Computed values

| formula | case | theory | remark | result |
|---|---|---|---|---|
| cubic Ca (100) contact on orthorhombic Sr<sub>3</sub>Sn<sub>2</sub>O<sub>7</sub> (100) | - | r2SCAN+rVV10 with HSE06 band edges | this method failed a lab check: a barrier's change between two metals on one substrate | n-type barrier height -0.20 eV; p-type barrier height 4.33 eV |
| bismuth occupying Ge or Si lattice sites at the interface of germanium on (111)-oriented silicon | 1.95×10¹⁴/cm² | HSE | - | relative energy when substituting for Si in the bulk-like region of Si (main interface site = 0) 0.00 eV; site energy when replacing a host atom in the third silicon atomic layer, with the main interface site taken as zero 0.02 eV; energy on the substitutional site in the first atomic layer of Si relative to the main interface site 0.00 eV; relative energy when substituting for Ge in the bulk-like region of Ge (main interface site = 0) 0.19 eV |
| amorphous SiO2/largely crystalline HfO2 with an oxide layer of 75% Ba and 25% Dy | - | r2SCAN with HSE06's opening | a learned potential made the glass; 4f levels left out | theoretical slab band-gap energy 4.629 eV |
| interface between largely disordered LaNi and a-HfO<sub>2</sub> | - | r2SCAN with HSE06 band edges | a learned potential made the glass; doubtful | p-type barrier height 4.549 eV |
| P-62m CaP(10-10) on C2/c Nb2O5(100) | - | r2SCAN+rVV10 with HSE06 band edges | - | band offset VBM(CaP) − VBM(Nb<sub>2</sub>O<sub>5</sub>) 3.99 eV; band offset CBM(CaP) − CBM(Nb<sub>2</sub>O<sub>5</sub>) 0.91 eV |
| Cu/O-terminated diamond (100) metal-semiconductor junction | - | r²SCAN | - | interfacial energy σ -0.96 J/m2 |
| CuZn (110)–LiCl (001) interface | - | r2SCAN+rVV10 | this method failed a lab check: a work of adhesion's change between two substrates | work of separation 0.30 J/m2; work of adhesion (capped at twice the metal surface energy) 0.30 J/m2; equilibrium wetting angle θ<sub>eq</sub> 145 degrees |
| vertical MgPSe<sub>3</sub>/BiOBr heterostructure of monolayers | - | HSE06 with r2SCAN's spin-orbit shift | - | theoretical band gap of BiOBr 3.083 eV; theoretical band gap of MgPSe<sub>3</sub> 3.039 eV |
| orthorhombic PdSe<sub>2</sub> (001)/tetragonal PrSF (001) | - | r2SCAN+rVV10 | - | work of separation 0.56 J/m2; shortest distance across the interface 3.30 Å; interface dipole potential step ΔV -0.53 eV |
| Ir (111)–Ga-ended Ti<sub>2</sub>GaC (0001) interface | - | r2SCAN+rVV10 | - | interfacial separation 2.10 Å |
| GaSb–Cd<sub>0.625</sub>Mg<sub>0.375</sub>S<sub>0.25</sub>Se<sub>0.1875</sub>Te<sub>0.5625</sub> heterointerface, coherently strained to (110)-oriented GaSb | - | HSE06 + SOC | - | band offset VBM(GaSb) − VBM(Cd<sub>0.625</sub>Mg<sub>0.375</sub>S<sub>0.25</sub>Se<sub>0.1875</sub>Te<sub>0.5625</sub>) 1.242 eV; theoretical band gap of GaSb 0.593 eV; theoretical band gap of Cd<sub>0.625</sub>Mg<sub>0.375</sub>S<sub>0.25</sub>Se<sub>0.1875</sub>Te<sub>0.5625</sub> 1.776 eV |
| interface between crystalline Hf<sub>3</sub>Nb and a-Al<sub>2</sub>O<sub>3</sub>, with 4.5 interfacial O atoms per nm² | - | r2SCAN with HSE06 band edges | a learned potential made the glass; doubtful | p-type barrier height 4.714 eV |
| Rh(001) on HfO2(101) (tetragonal zirconia structure) | - | r2SCAN+rVV10 | - | interfacial separation 1.63 Å |
| Hf<sub>2</sub>Pd/Ge (110) metal-semiconductor junction | - | r2SCAN with HSE06 band edges | this method failed its lab check | n-type barrier height 0.52 eV; p-type barrier height 0.13 eV |
| amorphous La0.8Ga0.2O1.5 on GaN | - | r2SCAN with hybrid band edges | a learned potential made the glass | band offset VBM(GaN) − VBM(La<sub>0.8</sub>Ga<sub>0.2</sub>O<sub>1.5</sub>) 0.431 eV |
| Cu (111)–Pb-ended PbTiO<sub>3</sub> (100) interface | - | r2SCAN+rVV10 | this method failed a lab check: a work of adhesion's change between two substrates | work of separation 0.82 J/m2; work of adhesion (capped at twice the metal surface energy) 0.82 J/m2; equilibrium wetting angle θ<sub>eq</sub> 124 degrees |
| amorphous Be0.7Y0.3O1.15 on monolayer MoS2 | - | r2SCAN with hybrid band edges | a learned potential made the glass; this method failed its lab check | band offset CBM(Be<sub>0.7</sub>Y<sub>0.3</sub>O<sub>1.15</sub>) − CBM(MoS<sub>2</sub>) 3.649 eV; band offset VBM(MoS<sub>2</sub>) − VBM(Be<sub>0.7</sub>Y<sub>0.3</sub>O<sub>1.15</sub>) 1.206 eV |
| interface between crystalline Ta and a-Al<sub>2</sub>O<sub>3</sub>, with 7 interfacial O atoms per nm² | - | r²SCAN | a learned potential made the glass | work function of the separated electrode 4.723 eV; unrelaxed W<sub>sep</sub> 1.785 J/m2 |
| ML WSSe (Se side down) supported on IrTe<sub>2</sub> | - | r2SCAN+rVV10 with HSE06 band edges | this method failed a lab check: a barrier's change between two contacts, against spectra | n-type barrier height 1.42 eV; p-type barrier height 0.51 eV |
| Sc<sub>5</sub>Si<sub>3</sub>/Si (110) metal-semiconductor junction, with segregated Mg | - | r²SCAN | - | interfacial energy σ 0.54 J/m2 |
| As replacing Si at the interface between Si(110) and SiO<sub>2</sub>, graded interface structure | 1.59×10¹⁴/cm² | r²SCAN | another sort of site lies lower; a nearly equal site gives another shift; an idealized interface; this method failed its lab check | dopant segregation energy (interface minus Si bulk) 0.02 eV |
| cubic CaF<sub>2</sub> (111)/cubic Cu (111) | - | r2SCAN+rVV10 | an idealized interface; this method failed its lab check | reciprocal of the frozen-ion interface capacitance per unit area 1.8 m²/F; EOT increase with ions held fixed 0.6 Å |
| orthorhombic ZrSi<sub>2</sub> (001) contact on trigonal ZrS<sub>2</sub> (0001) | - | r2SCAN+rVV10 with HSE06 band edges | this method failed a lab check: a barrier's change between two metals on one substrate | n-type barrier height 0.22 eV; p-type barrier height 1.46 eV |
| ZrW<sub>2</sub>/Si (110) metal-semiconductor junction | - | r²SCAN | - | interfacial energy σ -0.19 J/m2 |